First-principles data

[DD-r²SCANH] MgLa2GeO6 [R-3], Mo substituting for Mg, 1 in 4: calculated width of the largest electronic gap close to EF = 2.825 eV, calculated energy gap between occupied and unoccupied states = 2.818 eV, total spin magnetic moment of the cell = 2 μ_B, maximum spin magnetic moment on a single atom = 1.307 μ_B
[mBEEF] CoRuCuAl3 [I4/mmm] (remark: doubtful: it includes the strain energy of another functional's geometry): ΔHf = -0.65 eV atom⁻¹
[PET-OMAD-S (machine-learned potential)] Na3LiWO5 [P-1], (110) surface, 8.7 Å film: surface energy = 0.47 J m-2
[HSE06 hybrid DFT] ZrBrCl, isolated sheet: unit cell dimension a = 3.462 Å, thickness between the outermost atoms = 3.517 Å
[WC] SrNi2F6 [P-31m] (remark: doubtful: it includes the strain energy of another functional's geometry): ΔHf = -2.53 eV atom⁻¹
[DFT (PBEsol)] ReNa₂I₆ [P3̄1m] (remark: not the ground state): maximum spin magnetic moment on a single atom = 2.519 μ_B
[SevenNet-l3i5 (machine-learned potential)] CuIr₂O₆ [P4₂/mnm]: volume per atom = 10.8 Å3/atom
[HISS] BiI₂Br [P1]: calculated bandgap = 3.40 eV
[rMS-RPBEl] AlMoTa₂N₂ [P2₁/m]: mean density of states in a window of roughly ±0.4 eV centred on EF = 0.370 states/eV per atom
[DFT (PBEsol)] Sn₂Ge₄SeTe₅ [Pm], neutral V_Te center (site 3 of 5), 24-atom cell: calculated energy gap between occupied and unoccupied states = 0.000 eV
[HSE06 hybrid DFT] TlLaSSe [R3m], (112̄0) surface plane, 4.3 Å film: calculated lowest direct bandgap = 3.167 eV
[DFT (PBEsol)] lithium stannate [Cmc2₁], (100) surface plane, 5.0 Å film: mean NN distance = 1.896 Å, distance between the top and bottom atomic planes of the slab = 3.400 Å, closest atom–atom distance = 1.855 Å